Q: What does r2SCAN+U+rVV10 give for Cs₄CoO₄ in I4̄2m?
A: The average QTAIM atomic volume of Cs is 39.0 Å³, the average QTAIM atomic volume of Co is 9.7 Å³ and the average QTAIM atomic volume of O is 20.2 Å³.

Task: estimate the r2SCAN result for Zr₂CuAu₃Al₂ in P3m1.
Answer: σ_abs/V for a small spherical nanoparticle in water at λ = 400–700 nm 12 μm²/μm³ and σ_abs/V for a small spherical nanoparticle in water at λ = 700–1350 nm 4.7 μm²/μm³

Task: estimate the r2SCAN+rVV10 result for PbC₂O₄ (lead oxalate) in P1̄.
Answer: rate of change of the band gap with pressure -92.6 meV/GPa, calculated band-gap deformation potential dE_g/d ln V 2.49 eV, calculated volume deformation potential of the minimum direct band gap 2.52 eV and bulk modulus B 26.9 GPa

Task: estimate the r2SCAN result for MoFeIr2 in I4/mmm.
Answer: average Mo Bader charge 1.02 e, average Fe Bader charge 0.57 e and average Ir Bader charge -0.80 e

Task: estimate the r2SCAN result for FeNiPt6 in P4/mmm.
Answer: nearest-neighbour Fe–Pt distance 2.73 Å, shortest Pt–Pt bond length 2.73 Å and nearest-neighbour Ni–Pt distance 2.74 Å

Q: What does r2SCAN give for LaSc(PO4)2 in P-3m1?
A: The P 3p PDOS per atom integrated over occupied states is 1.0, the P 3p-band center vs. VBM (occupied states) is -4.98 eV, the O 2p PDOS per atom integrated over occupied states is 5.0 and the O 2p-band center vs. VBM (occupied states) is -2.66 eV.

Task: estimate the r2SCAN result for Sc3Ni2RuGa3 in P-62m.
Answer: plasma frequency 3.32 eV, root-mean-square Fermi velocity 3.44 ×10⁵ m/s, product of electrical resistivity ρ and carrier mean free path λ 16.8 ×10⁻¹⁶ Ω m², ωp,min 2.54 eV, maximum plasma frequency 3.64 eV and ρλ product along the best axis 14.7 ×10⁻¹⁶ Ω m²

Q: What does r2SCAN give for SrIr2Zn2B in P4/mmm?
A: The σ_abs/V for a small spherical nanoparticle in water at λ = 400–700 nm is 14 μm²/μm³ and the σ_abs/V for a small spherical nanoparticle in water at λ = 700–1350 nm is 6.8 μm²/μm³.

Task: estimate the HSE06 result for Ba3NiRu2O9 in P63/mmc.
Answer: calculated band gap 2.6 eV

Task: estimate the r2SCAN result for Ta4W3 in R-3m.
Answer: DOS at EF with SOC 0.86 per eV per atom and cohesive energy with SOC 7.61 eV/atom

Task: estimate the r2SCAN result for YVGe in P4/nmm.
Answer: magnetization M 0.2 μ_B/atom

Q: What does r2SCAN give for Mg2Au3Ga in P-3m1?
A: The N(EF) is 0.25 per eV per atom.

Task: estimate the r2SCAN+rVV10 result for Rh₂Se₂BrCl in Cm.
Answer: ΔE_hull 10 meV/atom, cohesion energy 3.96 eV/atom and ρ 6.12 g cm⁻³

Task: estimate the r2SCAN+rVV10 result for SiNCl in Pca2₁.
Answer: in-plane conduction-band effective mass 0.77 m₀, density of states effective mass for electrons 0.83 m₀, 300 K effective density of conduction-band states NC 1.9e+19 cm^-3, energy separation between the two lowest conduction bands 0.34 eV, hole effective mass 3.9 m₀ and intralayer hole effective mass 4.6 m₀

Q: What does r2SCAN give for Sr₃Mg₂Zn₄ in C2/m?
A: The N(EF) is 0.66 per eV per atom.

Task: estimate the r2SCAN+rVV10 result for KTl₃Pu₂Se₆ in C2/m.
Answer: largest spin magnetic moment in an atom-centered sphere 4.32 μ_B

Q: What does r2SCAN give for CaPd15Bi4 in P4/mmm?
A: The unscreened plasma energy of the conduction electrons is 2.76 eV, the lowest principal unscreened plasma frequency is 1.84 eV, the plasmonic FOM (−Re ε/Im ε) at 633 nm is 0.18, the solar absorptance αs (opaque) is 38 %, the luminous transmittance T_lum for a 10 nm thin film is 16 % and the bandwidth of hyperbolic dispersion is 0.00 eV.

Q: What does HSE06 give for K₃WF₈ in Cmc2₁?
A: The calculated direct band gap is 2.07 eV.

Task: estimate the r2SCAN+rVV10 result for Sn₃Se₂S₂ in C2/m.
Answer: hole density-of-states effective mass 2.3 m₀, valence band effective density of states Nv at 300 K 8.5e+19 cm^-3 and splitting of the top two valence bands 0.14 eV

Task: estimate the HSE06 result for Rb₂TeO₄ (rubidium tellurate) in Ama2.
Answer: calculated direct band gap 4.71 eV, bandgap calculated with spin–orbit coupling (SOC) 4.70 eV and calculated lowest direct energy gap with spin–orbit effects 4.71 eV

Task: estimate the r2SCAN result for CrNi14Ge in P4/mmm.
Answer: local magnetic moment on Cr -2.68 μ_B

Q: What does r2SCAN give for Nb₁₄MoGa in P4/mmm?
A: The Vzz(Mo) is 1.46 ×10²¹ V/m², the EFG asymmetry parameter η at the Mo site is 0.00, the modulus of the molybdenum nuclear quadrupole coupling e²Qq/h is 0.775 MHz, the max. NQR freq. (Mo) is 0.233 MHz and the Vzz(Ga) is 0.00 ×10²¹ V/m².

Q: What does r2SCAN give for Nb₂Ru₂In in Cmcm?
A: The cell volume per atom is 16 Å³/atom.

Q: What does r2SCAN give for Ca₂CuO₂Br in R3̄m?
A: The splitting of the top two valence bands is 0.01 eV.

Q: What does r2SCAN give for Ba₂Au₄In₃Ga in P4̄m2?
A: The absorptive part of the interband relative permittivity at 3 eV is 5.1 and the absorptive part of the interband relative permittivity at 5 eV is 6.2.

Q: What does r2SCAN give for pyrochlore Bi₂Rh₂O₇?
A: The σ_abs/V for a small spherical nanoparticle in water at λ = 400–700 nm is 6.1 μm²/μm³ and the σ_abs/V for a small spherical nanoparticle in water at λ = 700–1350 nm is 13 μm²/μm³.

Task: estimate the r2SCAN result for PdPS (palladium phosphide sulfide) in Pca2₁.
Answer: nearest-neighbour P–S distance 2.10 Å and nearest-neighbour Pd–P distance 2.40 Å

Task: estimate the r2SCAN result for CsLi₇(P₂O₇)₂ in P1̄.
Answer: elastic modulus c11 109 GPa, elastic modulus c12 31.9 GPa, elastic modulus c13 30.3 GPa, elastic modulus c22 110 GPa, elastic modulus c23 36.6 GPa and elastic modulus c33 103 GPa

Task: estimate the r2SCAN result for NaAg2Cd4 in I4/mmm.
Answer: σ_abs/V for a small spherical nanoparticle in water at λ = 400–700 nm 15 μm²/μm³ and σ_abs/V for a small spherical nanoparticle in water at λ = 700–1350 nm 2.4 μm²/μm³

Q: What does r2SCAN give for Ca₄Pt₃Au in P4/mmm?
A: The unscreened plasma energy of the conduction electrons is 4.79 eV, the lowest principal unscreened plasma frequency is 4.72 eV, the ħω of the lowest plasmon is 10.30 eV, the plasmonic FOM (−Re ε/Im ε) at 633 nm is 0.90, the solar absorptance αs (opaque) is 35 % and the luminous transmittance T_lum for a 10 nm thin film is 33 %.

Q: What does r2SCAN give for Ti₆VAl₅ in P2/m?
A: The elastic modulus c44 is 60.0 GPa, the elastic modulus c55 is 52.1 GPa, the elastic modulus c66 is 85.8 GPa, the elastic modulus c15 is -38.3 GPa, the elastic modulus c25 is 20.8 GPa and the elastic modulus c35 is 8.6 GPa.

Q: What does r2SCAN+rVV10 give for Y6SnAs2Se3 in C2/m?
A: The plasma frequency is 3.88 eV, the root-mean-square Fermi velocity is 7.12 ×10⁵ m/s, the product of electrical resistivity ρ and carrier mean free path λ is 23.9 ×10⁻¹⁶ Ω m², the ωp,min is 3.71 eV, the maximum plasma frequency is 3.96 eV and the ρλ product along the best axis is 22.2 ×10⁻¹⁶ Ω m².